DFT results

Si$_2$GeN$_4$ [P2$_1$/m, #11], neutral nitrogen vacancy defect (site 2 of 4), 28 atoms per supercell by WC -> calculated widest gap near the Fermi level 1.210 eV, calculated gap between filled and empty levels 0.000 eV
LuVS6 [Pm] by vdW-DF-C09 -> density of states within about 0.2 eV of the Fermi level 0.286 states/eV per atom
NbW3S7Se [P3m1], neutral S vacancy (site 5 of 7), 36-atom cell by GFN1-xTB (tight binding) -> density of states within about 0.4 eV of the Fermi level 0.285 states/eV per atom
ordered Cd$_{0.5}$Zn$_{0.5}$O [P3m1, #156], neutral cadmium vacancy defect (site 3 of 3), 36 atoms per supercell by GGA-PBEsol (remark: doubtful: the moment doesn't fit the electron count, so bands are partly filled on this k-mesh) -> net spin moment of the cell 1.737 μB, largest spin moment on one atom 0.351 μB
SnSb$_2$Te$_4$ [R$\bar{3}$m, #166], ultrathin sheet, layer number N = 1 by optB88-vdW -> calculated smallest direct gap 0.847 eV
half-Heusler ZrPtSn (110), film thickness 13.6 Å by r2SCAN+D3(BJ) -> work function 4.18 eV
TiHfCN [R3m], (11-20) surface, 4.7 Å film by GGA-PBE -> work function 3.49 eV
tetragonal rutile tin dioxide, silicon incorporated on the tin sublattice, 1 of 8 replaced by GGA-PBEsol -> lattice constant a 4.712 Å, lattice constant c 3.146 Å, mean distance from the doped site to its 6 nearest neighbours 1.855 Å, change in volume per atom -4.666 %
SrHfZn$_2$ (110) [P4/mmm, #123], film thickness 4.9 Å by GGA-PBE -> work function 3.15 eV
Y$_3$SiF$_5$ [P$\bar{6}$2m, #189], neutral fluorine vacancy defect (2-fold site), 27-atom cell, chemical potentials of the pure elements by DFT-LDA (remark: doubtful: it includes the strain energy of another functional's geometry) -> defect formation energy 5.98 eV
In$_2$Ga$_3$AlAsP$_5$ [Cm, #8] by GFN1-xTB (tight binding) -> transverse speed of sound in a polycrystal 2.834 km/s, elastic Debye temperature 329.9 K
HfPdAl [F-43m], Ag substituting for Pd, 12.5% Ag by GGA-PBEsol (remark: doubtful) -> density of states within about 0.4 eV of the Fermi level 1.035 states/eV per atom
ordered W$_{0.5}$Mo$_{0.5}$N [P6$_3$/mmc, #194] by r²SCAN -> lattice constant a 2.838 Å, lattice constant c 11.51 Å
NiCuAl$_3$ [P3m1, #156], palladium incorporated on the nickel sublattice (site 3 of 3), 1 of 9 replaced by MACE-MPA-0 (machine-learned potential) -> substitution energy -0.22 eV
WZ aluminum arsenide (10$\bar{1}$0), film thickness 13.9 Å by GGA-PBE -> electron affinity 3.83 eV [experimental value: AlAs (F-43m): electron affinity = 3.5 eV (300 K)]
BiSb$_3$SeTe$_5$ [Cm, #8], neutral tellurium self-interstitial, 30-atom cell, chemical potentials of the pure elements by PBE+D3(BJ) -> defect formation energy 1.97 eV
NiPtSi [P$\bar{6}$2m, #189] by GGA-PBEsol -> energy of formation -0.62 eV per atom
MgSn$_5$O$_6$ [Pm, #6], ultrathin sheet, 2L by HSE06@PBE (remark: doubtful) -> ionization potential 4.67 eV
TaSiC$_2$ [P$\bar{4}$m2, #115], phosphorus incorporated on the carbon sublattice, 1 of 16 replaced by DFT-LDA -> density of states within about 0.4 eV of the Fermi level 0.463 states/eV per atom
ordered Al$_4$Sb$_{0.5}$As$_{2.5}$Bi [I$\bar{4}$2m, #121] by PW91 (remark: doubtful: it includes the strain energy of another functional's geometry) -> energy of mixing from Al4Sb3Bi and Al4As3Bi in the P-4m2 structure 9.723 meV/atom
HfSeTe [P2/m] by PET-OMAD-S+D3(BJ) (machine-learned potential) -> energy of formation -1.06 eV per atom
InSb, (110) film, about 9 Å thick, with As for the outermost Sb by HSE06@PBE -> electron affinity 4.06 eV
ordered TiTa$_{0.5}$Nb$_{0.5}$Al$_6$ [Pmmm, #47], neutral antisite tantalum on the aluminum sublattice (site 1 of 6), 32-atom cell, chemical potentials of the pure elements by PET-OMat-S (machine-learned potential) -> defect formation energy 0.90 eV
L11 CuNi (11$\bar{2}$0), film thickness 7.4 Å by MACE-MPA-0 (machine-learned potential) -> surface energy 2.08 J/m²